First-principles data

* gas-phase reaction WO(CH3O)2F2 + CH3OH → WO(CH3O)3F + HF: ωB97X-D3(BJ) length of the new tungsten–oxygen bond in the first reaction product 1.86 angstrom, Mayer's bond order for the new tungsten-oxygen bond in the first-listed product 1.12, W Hirshfeld charge (first product) 0.90 e, H-F bond length in the second product (bond formed by the reaction) 0.93 angstrom, Mayer bond index for the H-F bond formed in the second product 0.97